DFT results

Formula & Space group & Functional & Cell volume per atom [A^3/atom] \\
\hline
Pt2Ir3P2 & I41/amd & r2SCAN+rVV10 & 14.5 \\
Bi2Ni2S5 & P-1 & r2SCAN+rVV10 & 20.8 \\
RuLa3 & Pnma & DFT-r2SCAN & 31.1 \\
CrNiO3 & R-3 & DFT-r2SCAN & 9.4 \\
CuRh2Mo & P21/m & DFT-r2SCAN & 13.6 \\
Zr2HfC & R3m & DFT-r2SCAN & 18.6 \\
YScMnNiIr & P21/m & DFT-r2SCAN & 18.2 \\
IrCu3O5 & P2/m & DFT-r2SCAN & 10.8 \\
MnFeV2O8 & P1 & r2SCAN+U & 10.0 \\
Ca3MoO5 & P1 & DFT-r2SCAN & 13.0 \\
TiSr2SiO6 & C2 & DFT-r2SCAN & 14.1 \\
Ga3P4 & P-1 & r2SCAN+rVV10 & 19.7 \\
AlScP & P4/nmm & r2SCAN+rVV10 & 17.2 \\
SnSi6 & C2/m & DFT-r2SCAN & 21.8 \\
IrAu3OF4 & P21 & DFT-r2SCAN & 15.8 \\
GaCu5O3S & P21/c & r2SCAN+rVV10 & 12.5 \\